Simulation summary

DFT-r2SCAN predicts that SrNiIn4 [#63] has a product of λ and the phonons' mean square energy of 49.3 meV² and a logarithmic mean energy of the phonons that couple in r2SCAN, with any correction for spin-orbit coupling of 9.9 meV.